compound, symmetry, system, theory, remark, result
trigonal V₂Nb₂C₃Si, #156, "titanium atom occupying a vanadium lattice site (site 3 of 4), x_Ti = 25%", TM, -, density of states within about 0.4 eV of the Fermi level 0.475 states/eV per atom
hexagonal PdAuO₂, #194, "indium atom occupying a gold lattice site, 1-in-8 replacement", PET-OMat-S (machine-learned potential), -, substitution energy -1.26 eV
orthorhombic WGeSi, #42, -, GGA-PBEsol, -, computed band gap 0.00 eV
hexagonal MoTaS₄, #187, -, rev-vdW-DF2, -, density of states within about 0.4 eV of the Fermi level 0.349 states/eV per atom
tetragonal PdNiCu, #107, "neutral copper-on-nickel antisite defect, 27-atom simulation cell", HSE06 hybrid DFT, doubtful, net spin moment of the cell 8.022 μB
tetragonal ScPd₅Al₄, #123, "tungsten atom occupying a scandium lattice site, 1-in-4 replacement", GGA-PBEsol, -, density of states within about 0.4 eV of the Fermi level 0.481 states/eV per atom
monoclinic CsCaMnCl₆, #5, -, PBE0-1/3, -, computed gap between filled and empty levels 3.508 eV; largest spin moment on one atom 3.908 μB
TaRuRhGe, I-4m2, "(100) surface, 4.0 Å film", r2SCAN meta-GGA, -, mean distance to the nearest neighbour 2.529 Å; distance between the film's outermost nuclei 2.602 Å; shortest distance between two atoms 2.506 Å